DFT results

When CoNiSi$_{4}$ (101) (P4/mmm) (thickness t = 9.3 Å) is calculated with PW91 (remark: doubtful: it includes the strain energy of another functional's geometry), the surface energy σ is 1.2 J/m². When the (11-20) surface of BiCu (P63/mmc) (6.6 Å film) is calculated with WC, the theoretical band gap is 0.0 eV. In the lab, bulk BiCu (NiAs type, P63/mmc) shows a band gap of 0 eV (a metal, no gap). We ran PET-OMat-S (machine-learned potential) on the neutral V$_{\mathrm{Cu}}$ defect in stannite-type Cu$_{2}$FeGeS$_{4}$ (supercell size: 32 atoms, reference: pure elements) (remark: not the ground state) and found that its E$_{form}$ is 0.4 eV. We ran PBEsol on tetragonal tungsten silicide and found that its density of states within about 0.4 eV of the Fermi energy is 0.126 states/eV per atom. When the (110) face of KI (potassium iodide) (Pm$\bar{3}$m) (thickness t = 9.2 Å) is calculated with PBE, the CBM depth below vacuum is 2.0 eV. In experiments on KI (Fm-3m), the electron affinity is 1.1 eV. We ran PBEsol on the Bi$_{\mathrm{Ti}}$ defect in a sheet of TiSe$_{2}$ (titanium(IV) selenide) (25% Bi-doped) and found that its workfunction is 5.6 eV. When Cl substituting for Se (site 4 of 4) in Sn3S2Se4 (P3m1) (1 in 16) is calculated with PBE+D3(BJ) (remark: doubtful), the substitutional energy is -0.8 eV. When a neutral H interstitial in HfSnSiGeO8 (I-4m2) (24-atom cell, from the pure elements) is calculated with PBEsol, the E$_{form}$ is 1.1 eV. We ran PET-OMat-S (machine-learned potential) on a neutral Pt-on-W antisite in WPt2 (Immm) (27-atom cell, Pt-rich) and found that its E$_{form}$ is -0.3 eV. We ran PBE on the Sb$_{\mathrm{Ge}}$ defect (site 2 of 5) in ordered Sn$_{0.2}$Ge$_{0.8}$ (I$\bar{4}$m2) (6.25% Sb-doped) and found that its density of states within about 0.4 eV of the Fermi energy is 0.170 states/eV per atom. When Ti2WNbO8 (Cm) is calculated with PBEsol (remark: doubtful: the cell isn't fully relaxed), the density of states within about 0.4 eV of the Fermi energy is 0.238 states/eV per atom, the modulus of rigidity (Hill average) is 68.95 GPa, the modulus of elasticity (Hill average) is 183.6 GPa, the alloy formation enthalpy from the Cm parent compounds WTiO$_{4}$ and NbTiO$_{4}$ is -11.76 meV atom⁻¹, the ν$_{H}$ is 0.332 and the v$_{L}$ (polycrystal) is 6.964 km/s. We ran r2SCAN on the neutral Vac$_{\mathrm{O}}$ defect (next to 1 Nb and 2 V) in VNbO$_{4}$ (Pmma) (calculated in a cell of 24 atoms) and found that its density of states within about 0.4 eV of the Fermi energy is 0.333 states/eV per atom, its spin polarisation in the vicinity of the Fermi level is 53.83 %, its net spin magnetization integrated over the cell is 6.775 Bohr magnetons and its highest spin moment of any atom is 1.310 Bohr magnetons.